Computed values

ωB97M-V//ωB97X-D3(BJ) run on gaseous Zn(O2CH)2, name: bis(formato)zinc finished: Zn 4s weight in the excess-electron MO of the rearranged anion = 59 %, O 2p weight in the excess-electron MO of the rearranged anion = 16 %, contribution from outside the free atoms' occupied shells to the added electron's orbital in the rearranged anion = 20 %, RMS radius of the excess-electron orbital in the rearranged anion = 1.9 Å
ωB97M-V//ωB97X-D3(BJ) run on gaseous Zn(dmae), name: (2-dimethylaminoethoxo)zinc finished: Zn 4s weight in the excess-electron MO of the rearranged anion = 65 %, O 2p weight in the excess-electron MO of the rearranged anion = 20 %, contribution from outside the free atoms' occupied shells to the added electron's orbital in the rearranged anion = 9 %, RMS radius of the excess-electron orbital in the rearranged anion = 2.1 Å